compound & symmetry & theory & remark & result \\
\hline
Ca$_{4}$Mn$_{3}$Zn & Pmm2 & LDA & - & mean density of states in a window of roughly ±0.2 eV centred on E$_{F}$ 1.193 states/eV per atom; spin polarization ratio near the Fermi energy -49.13 %; largest atomic spin magnetic moment 3.772 μB \\
CuFeSb & P4/nmm & PBEsol & doubtful & magnetocrystalline anisotropy per atom (positive favours an easy axis over an easy plane) -0.107 meV/atom; K$_{u}$ -1.124 MJ/m³ \\